At the r2SCAN meta-GGA level, rhombohedral Sc5Nb2B8C2H2 in No. 166 (no spin) shows a formation enthalpy of -0.79 eV per atom.
According to DFT (PBEsol), triclinic PdIn7V7O32S in No. 1 has a formation enthalpy of -1.95 eV per atom.
At the r2SCANh level, HfAl4C4 in P-3m1 shows a formation enthalpy of -0.42 eV per atom.
At the r2SCAN+rVV10 level, trigonal In2AuCsS4 in No. 164 shows a formation enthalpy of -0.81 eV per atom.
According to r2SCAN meta-GGA, tetragonal Pt12Th in No. 139 has a formation enthalpy of -0.34 eV per atom.
According to r2SCAN meta-GGA, cubic GaF in No. 225 has a formation enthalpy of -1.37 eV per atom.
According to r2SCAN meta-GGA, trigonal Al2NiCo3Si4 in No. 156 has a formation enthalpy of -0.47 eV per atom.
At the r2SCAN meta-GGA level, orthorhombic CuNb3Hf2Si3 in No. 62 shows a formation enthalpy of -0.68 eV per atom.